Calculated properties

Q: What does DFT (PBEsol) give for In<sub>2</sub>ScYN<sub>4</sub> (P4mm)?
A: The m<sub>e</sub>* is 0.28 m_e.